DFT results

compound, space group, system, functional, remark, result
LaGe, "Pnma, #62", "Ga_{Ge}, 6.25% Ga", r²SCAN, -, DOS near E_F (about ±0.4 eV) 0.743 states/eV per atom
Zr5Pb3Se, P63/mcm, "neutral Se vacancy, 36-atom cell, from the pure elements", GGA-PBEsol, -, formation energy E_f 1.99 eV
Y3IrAl3SnGe, P3, "neutral Y vacancy, 27-atom cell", BEEF-vdW, -, DOS near E_F (about ±0.4 eV) 0.298 states/eV per atom
Ru4IrNiAl6, "P4mm, #99", "neutral V_{Ru} (site 3 of 4), 48-atom cell, from the pure elements", MS0, doubtful: it includes the strain energy of another functional's geometry, formation energy E_f 1.85 eV